Calculated properties

RhPdGa (space group I4mm, No. 107), Pd-site Au, site fraction 1/9
functional: DFT-HSE06
substitution energy E_sub: 0.61 eV

Cd2Hg2ZnS5 (space group Cm, No. 8)
functional: optB88-vdW
directionally averaged hole effective mass (harmonic mean): 0.162 mₑ